Simulation summary

Ru(0001)/m-HfO₂(001) (P21/c)/Ru(0001) capacitor under short-circuit boundary conditions, 8 cation planes thick, clamped to the polar phase's lattice, twofold axis a along the polar phase's long axis, hcp Ru strained to fit the film, abrupt single-domain model by RPBE on r²SCAN+rVV10 geometries (remark: not checked against measurements; the electrode is strained by up to 6.4%) -> energy difference ΔE with respect to the equivalent polar-film capacitor -83 meV per formula unit, part of the energy relative to the polar capacitor that comes from the two interfaces and the field -0.06 J m⁻²